Calculations on wolframite indium tantalate with a learned potential, on slabs that it relaxed and DFT didn't yield a mean surface energy of the equilibrium shape, from slabs that a learned potential relaxed and DFT didn't of 1.36 J/m², a share of the equilibrium shape on its main form of face, from slabs that a learned potential relaxed and DFT didn't of 33 %, a flatness of the equilibrium shape, from slabs that a learned potential relaxed and DFT didn't of 1.19, an elongation of the equilibrium shape, from slabs that a learned potential relaxed and DFT didn't of 1.28 and a sphericity of the equilibrium shape, from slabs that a learned potential relaxed and DFT didn't of 0.92.

With a learned potential, on slabs that it relaxed and DFT didn't, we obtain for monoclinic europium oxyhydroxide a mean surface energy of the equilibrium shape, from slabs that a learned potential relaxed and DFT didn't of 0.65 J/m², a share of the equilibrium shape on its main form of face, from slabs that a learned potential relaxed and DFT didn't of 34 %, a flatness of the equilibrium shape, from slabs that a learned potential relaxed and DFT didn't of 1.62, an elongation of the equilibrium shape, from slabs that a learned potential relaxed and DFT didn't of 1.15 and a sphericity of the equilibrium shape, from slabs that a learned potential relaxed and DFT didn't of 0.85.

Calculations on trigonal YCu₂TlP₂ (space group P-3m1, No. 164) (face: (0 0 1)) with a learned potential, on slabs that it relaxed and DFT didn't yield a mean surface energy of the equilibrium shape, from slabs that a learned potential relaxed and DFT didn't of 0.71 J/m², a share of the equilibrium shape on its main form of face, from slabs that a learned potential relaxed and DFT didn't of 47 %, a flatness of the equilibrium shape, from slabs that a learned potential relaxed and DFT didn't of 2.52, an elongation of the equilibrium shape, from slabs that a learned potential relaxed and DFT didn't of 1, a sphericity of the equilibrium shape, from slabs that a learned potential relaxed and DFT didn't of 0.78 and a share of the equilibrium shape on {001}, from slabs that a learned potential relaxed and DFT didn't of 47 %.

With a learned potential, on slabs that it relaxed and DFT didn't, we obtain for BaAlF5 (space group P21) a mean surface energy of the equilibrium shape, from slabs that a learned potential relaxed and DFT didn't of 0.47 J/m², a share of the equilibrium shape on its main form of face, from slabs that a learned potential relaxed and DFT didn't of 62 %, a flatness of the equilibrium shape, from slabs that a learned potential relaxed and DFT didn't of 1.04, an elongation of the equilibrium shape, from slabs that a learned potential relaxed and DFT didn't of 1.23 and a sphericity of the equilibrium shape, from slabs that a learned potential relaxed and DFT didn't of 0.82.

Calculations on hexagonal SrGaC₃ (space group P6/mmm, No. 191) with a learned potential, on slabs that it relaxed and DFT didn't yield a mean surface energy of the equilibrium shape, from slabs that a learned potential relaxed and DFT didn't of 1.14 J/m², a share of the equilibrium shape on its main form of face, from slabs that a learned potential relaxed and DFT didn't of 47 %, a flatness of the equilibrium shape, from slabs that a learned potential relaxed and DFT didn't of 2.95, an elongation of the equilibrium shape, from slabs that a learned potential relaxed and DFT didn't of 1 and a sphericity of the equilibrium shape, from slabs that a learned potential relaxed and DFT didn't of 0.79.

Calculations on tetragonal CsNdTe₄ (space group P4/nbm, No. 125) (face: (0 0 1)) with a learned potential, on slabs that it relaxed and DFT didn't yield a mean surface energy of the equilibrium shape, from slabs that a learned potential relaxed and DFT didn't of 0.42 J/m², a share of the equilibrium shape on its main form of face, from slabs that a learned potential relaxed and DFT didn't of 37 %, a flatness of the equilibrium shape, from slabs that a learned potential relaxed and DFT didn't of 1.26, an elongation of the equilibrium shape, from slabs that a learned potential relaxed and DFT didn't of 1, a sphericity of the equilibrium shape, from slabs that a learned potential relaxed and DFT didn't of 0.91 and a share of the equilibrium shape on {001}, from slabs that a learned potential relaxed and DFT didn't of 26 %.

With a learned potential, on slabs that it relaxed and DFT didn't, we obtain for trigonal Ti₂Ag₂N (space group P-3m1, No. 164) a mean surface energy of the equilibrium shape, from slabs that a learned potential relaxed and DFT didn't of 1.58 J/m², a share of the equilibrium shape on its main form of face, from slabs that a learned potential relaxed and DFT didn't of 31 %, a flatness of the equilibrium shape, from slabs that a learned potential relaxed and DFT didn't of 1.44, an elongation of the equilibrium shape, from slabs that a learned potential relaxed and DFT didn't of 1 and a sphericity of the equilibrium shape, from slabs that a learned potential relaxed and DFT didn't of 0.89.

With a learned potential, on slabs that it relaxed and DFT didn't, we obtain for RbNdO2 (space group R-3m) a mean surface energy of the equilibrium shape, from slabs that a learned potential relaxed and DFT didn't of 0.60 J/m², a share of the equilibrium shape on its main form of face, from slabs that a learned potential relaxed and DFT didn't of 84 %, a flatness of the equilibrium shape, from slabs that a learned potential relaxed and DFT didn't of 1.13, an elongation of the equilibrium shape, from slabs that a learned potential relaxed and DFT didn't of 1 and a sphericity of the equilibrium shape, from slabs that a learned potential relaxed and DFT didn't of 0.84.

With a learned potential, on slabs that it relaxed and DFT didn't, we obtain for CaAl2Si2-type BaCd₂As₂ (face: (0 0 1)) a mean surface energy of the equilibrium shape, from slabs that a learned potential relaxed and DFT didn't of 0.53 J/m², a share of the equilibrium shape on its main form of face, from slabs that a learned potential relaxed and DFT didn't of 89 %, a flatness of the equilibrium shape, from slabs that a learned potential relaxed and DFT didn't of 1, an elongation of the equilibrium shape, from slabs that a learned potential relaxed and DFT didn't of 1.1, a sphericity of the equilibrium shape, from slabs that a learned potential relaxed and DFT didn't of 0.84 and a share of the equilibrium shape on {001}, from slabs that a learned potential relaxed and DFT didn't of 11 %.

With a learned potential, on slabs that it relaxed and DFT didn't, we obtain for trigonal BaGa₂H₂ (space group P-3m1, No. 164) (face: (0 0 1)) a mean surface energy of the equilibrium shape, from slabs that a learned potential relaxed and DFT didn't of 0.90 J/m², a share of the equilibrium shape on its main form of face, from slabs that a learned potential relaxed and DFT didn't of 31 %, a flatness of the equilibrium shape, from slabs that a learned potential relaxed and DFT didn't of 1.19, an elongation of the equilibrium shape, from slabs that a learned potential relaxed and DFT didn't of 1, a sphericity of the equilibrium shape, from slabs that a learned potential relaxed and DFT didn't of 0.94 and a share of the equilibrium shape on {001}, from slabs that a learned potential relaxed and DFT didn't of 5 %.

With a learned potential, on slabs that it relaxed and DFT didn't, we obtain for orthorhombic LaNiSn₂ (space group Cmcm, No. 63) a mean surface energy of the equilibrium shape, from slabs that a learned potential relaxed and DFT didn't of 1.14 J/m², a share of the equilibrium shape on its main form of face, from slabs that a learned potential relaxed and DFT didn't of 48 %, a flatness of the equilibrium shape, from slabs that a learned potential relaxed and DFT didn't of 1.01, an elongation of the equilibrium shape, from slabs that a learned potential relaxed and DFT didn't of 1.14 and a sphericity of the equilibrium shape, from slabs that a learned potential relaxed and DFT didn't of 0.95.

With a learned potential, on slabs that it relaxed and DFT didn't, we obtain for trigonal Ti₂Cd₂O (space group P-3m1, No. 164) (face: (0 0 1)) a mean surface energy of the equilibrium shape, from slabs that a learned potential relaxed and DFT didn't of 1.24 J/m², a share of the equilibrium shape on its main form of face, from slabs that a learned potential relaxed and DFT didn't of 27 %, a flatness of the equilibrium shape, from slabs that a learned potential relaxed and DFT didn't of 1.18, an elongation of the equilibrium shape, from slabs that a learned potential relaxed and DFT didn't of 1, a sphericity of the equilibrium shape, from slabs that a learned potential relaxed and DFT didn't of 0.90 and a share of the equilibrium shape on {001}, from slabs that a learned potential relaxed and DFT didn't of 27 %.

Calculations on LaMnSi (space group P4/nmm) with a learned potential, on slabs that it relaxed and DFT didn't yield a mean surface energy of the equilibrium shape, from slabs that a learned potential relaxed and DFT didn't of 1.08 J/m², a share of the equilibrium shape on its main form of face, from slabs that a learned potential relaxed and DFT didn't of 38 %, a flatness of the equilibrium shape, from slabs that a learned potential relaxed and DFT didn't of 1.63, an elongation of the equilibrium shape, from slabs that a learned potential relaxed and DFT didn't of 1 and a sphericity of the equilibrium shape, from slabs that a learned potential relaxed and DFT didn't of 0.88.

With a learned potential, on slabs that it relaxed and DFT didn't, we obtain for hexagonal Ti₃GaC₂ (space group P6₃/mmc, No. 194) a mean surface energy of the equilibrium shape, from slabs that a learned potential relaxed and DFT didn't of 2.79 J/m², a share of the equilibrium shape on its main form of face, from slabs that a learned potential relaxed and DFT didn't of 33 %, a flatness of the equilibrium shape, from slabs that a learned potential relaxed and DFT didn't of 1.1, an elongation of the equilibrium shape, from slabs that a learned potential relaxed and DFT didn't of 1 and a sphericity of the equilibrium shape, from slabs that a learned potential relaxed and DFT didn't of 0.93.

With a learned potential, on slabs that it relaxed and DFT didn't, we obtain for tetragonal PbEuTe₂ (space group P4/mmm, No. 123) (face: (0 0 1)) a mean surface energy of the equilibrium shape, from slabs that a learned potential relaxed and DFT didn't of 0.38 J/m², a share of the equilibrium shape on its main form of face, from slabs that a learned potential relaxed and DFT didn't of 65 %, a flatness of the equilibrium shape, from slabs that a learned potential relaxed and DFT didn't of 1, an elongation of the equilibrium shape, from slabs that a learned potential relaxed and DFT didn't of 1.05, a sphericity of the equilibrium shape, from slabs that a learned potential relaxed and DFT didn't of 0.82 and a share of the equilibrium shape on {001}, from slabs that a learned potential relaxed and DFT didn't of 31 %.

Calculations on trigonal Y₃BPI (space group P3m1, No. 156) with a learned potential, on slabs that it relaxed and DFT didn't yield a mean surface energy of the equilibrium shape, from slabs that a learned potential relaxed and DFT didn't of 0.69 J/m², a share of the equilibrium shape on its main form of face, from slabs that a learned potential relaxed and DFT didn't of 48 %, a flatness of the equilibrium shape, from slabs that a learned potential relaxed and DFT didn't of 2.06, an elongation of the equilibrium shape, from slabs that a learned potential relaxed and DFT didn't of 1 and a sphericity of the equilibrium shape, from slabs that a learned potential relaxed and DFT didn't of 0.82.

With a learned potential, on slabs that it relaxed and DFT didn't, we obtain for orthorhombic KSi(CN₂)N (space group Pca2₁, No. 29) a mean surface energy of the equilibrium shape, from slabs that a learned potential relaxed and DFT didn't of 0.33 J/m², a share of the equilibrium shape on its main form of face, from slabs that a learned potential relaxed and DFT didn't of 72 %, a flatness of the equilibrium shape, from slabs that a learned potential relaxed and DFT didn't of 4.62, an elongation of the equilibrium shape, from slabs that a learned potential relaxed and DFT didn't of 1.24 and a sphericity of the equilibrium shape, from slabs that a learned potential relaxed and DFT didn't of 0.60.